First-principles data

| Compound | Space group | System | Theory | Remark | Result |
|---|---|---|---|---|---|
| YPd5Al2 | I4/mmm, #139 | (100)-oriented surface, d_slab = 4.1 Å | DFT-PBEsol | - | work function Φ 4.20 eV |
| MgScAu2 | P6_3/mmc, #194 | neutral magnesium vacancy (V_{Mg}), 32-atom supercell, referenced to the pure elements | PET-OMAD-S (machine-learned potential) | - | ΔEf 1.80 eV |
| CdHg2SeTe2 | C2, #5 | - | hybrid DFT (HSE06) | - | theoretical largest gap near EF 1.708 eV; theoretical E_gap (HOMO-LUMO) 1.708 eV |
| RuNi2Cu2 | R-3m | - | SevenNet-0 (machine-learned potential) | - | average volume per atom 12.1 Å³ per atom |
| TaNi3 | R-3m, #166 | (0001)-oriented surface, d_slab = 19.2 Å | SCAN+rVV10 | doubtful: it includes the strain energy of another functional's geometry | γ_surf 2.62 J/m² |
| Ba2Cu2S3O | Fmmm | - | SevenNet-0 (machine-learned potential) | - | Voigt–Reuss–Hill shear modulus 22.91 GPa; E_VRH 59.76 GPa; highest phonon frequency at q = 0 for the cell used in the calculation 431.0 1/cm; Hill-averaged Poisson ratio 0.304; polycrystalline P-wave velocity 4.146 km s⁻¹; transverse sound velocity vt of the polycrystalline aggregate 2.200 km s⁻¹ |
| η-Ti3Cu3O | - | silver incorporated on the titanium sublattice (Ag_{Ti}), sublattice concentration 1/12 | DFT (r2SCAN) | - | lattice constant a 11.20 angstrom; average distance from the dopant site to its 2 nearest neighbors 2.487 angstrom; volumetric strain based on volume per atom 1.053 % |
| NaNpCO5 | Pmn2_1, #31 | (100)-oriented surface, d_slab = 7.3 Å | DFT (r2SCAN) | doubtful: the cell isn't fully relaxed | max. atomic spin moment ms 1.598 μ_B |
| Mg4Cu2Zn | R-3m, #166 | - | DFT (r2SCAN) | - | formation energy -0.03 eV per atom |
| InAl2P3 | P3m1, #156 | germanium incorporated on the aluminum sublattice (Ge_{Al}) (site 4 of 4), sublattice concentration 1/16 | r2SCANh | - | theoretical E_gap (HOMO-LUMO) 0.000 eV |
| WZnAl2 | I-4m2, #119 | (100)-oriented surface, d_slab = 7.4 Å | hybrid DFT (HSE06) | - | theoretical E_gap 0.00 eV |
| NbPd2Al3 | P4/mmm | (101) surface, 8.5 Å film | DFT (LDA) | doubtful: it includes the strain energy of another functional's geometry | γ_surf 2.18 J/m² |
| Ta4C2SeS3 | Pm, #6 | - | DFT (r2SCAN) | - | theoretical E_gap 0.00 eV |
| BaNiGe2 | P2_1/m, #11 | - | HSEsol | - | average volume per atom 20.8 Å³ per atom |
| Ti12Al4C7P | Pm, #6 | short dopant–dopant distance | DFT-PBEsol | - | electronic density of states near the Fermi level (within about 0.4 eV) 0.364 states/eV per atom; binding energy Eb of the defect pair (negative for attraction) -0.295 eV |
| Mg4ScZn5 | P4/mmm, #123 | (110)-oriented surface, d_slab = 6.9 Å | DFT (r2SCAN) | doubtful: the cells may differ in a second way, such as a distortion that only some of them made, so their differences needn't come from the stated change | electronic density of states near the Fermi level (within about 0.2 eV) 0.526 states/eV per atom |
| Fr2LiInCl6 | Fm-3m | Si substituting for In, 1 in 4 | DFT (r2SCAN) | - | net magnetic moment of the simulation cell (spin only) 1 μ_B; max. atomic spin moment ms 0.367 μ_B |
| HgZn2Te3 | I-4m2, #119 | (100)-oriented surface, d_slab = 6.6 Å | PET-MAD-S 1.6 (machine-learned potential) | - | γ_surf 0.32 J/m² |
| Sr3Ca4 | - | (101)-oriented film, ~9 Å thick ({710} of the parent cubic lattice), outermost Ca replaced by Ba | hybrid DFT (HSE06) | - | theoretical E_gap 0.00 eV |
| MgPt8 | I4/mmm, #139 | silver incorporated on the platinum sublattice (Ag_{Pt}) (next to 1 Mg and 11 Pt), sublattice concentration 1/24 | SOGGA | - | electronic density of states near the Fermi level (within about 0.4 eV) 1.034 states/eV per atom |
| Li2CdSiTe3Se | Cm, #8 | - | DFT-PBEsol | - | formation energy -0.56 eV per atom |
| MoRh2 | Pnma, #62 | (001)-oriented surface, d_slab = 4.1 Å | BEEF-vdW | - | work function Φ 4.45 eV |
| B1 CdO | - | copper incorporated on the cadmium sublattice (Cu_{Cd}), sublattice concentration 1/16 | SevenNet-0 (machine-learned potential) | - | substitution energy 1.54 eV |
| Nb3WMo4 | P4/mmm, #123 | tantalum incorporated on the molybdenum sublattice (Ta_{Mo}) (8-fold site), doped with 6.25% tantalum | DFT (r2SCAN) | - | electronic density of states near the Fermi level (within about 0.4 eV) 0.583 states/eV per atom |